Simulation summary

With DFT-r2SCAN, we obtain for La2Au6Zn in P-3m1 an Au quadrupolar coupling constant CQ (absolute value) of 128 MHz, a highest Au NQR frequency of 67.2 MHz, a Zn quadrupolar coupling constant CQ (absolute value) of 0.217 MHz and a highest Zn NQR frequency of 0.065 MHz.